an additional iridium atom in the amorphous Y2Si2O7 matrix (q = +1, ensemble mean over amorphous models, lowest-energy site in each) was studied in r2SCAN meta-GGA (remark: this method missed its lab check; a learned potential made the glass), where its d_NN of Ir equals 2.03 Å.